DFT results

Zr on W's site in amorphous W36Si14N50, mean over sites | PBEsol on r²SCAN geometries (remark: not checked against measurements; a learned potential made the glass; sites were chosen for an easy hop of the host's atom) | hopping barrier to a neighbouring vacant W site: 1.35 eV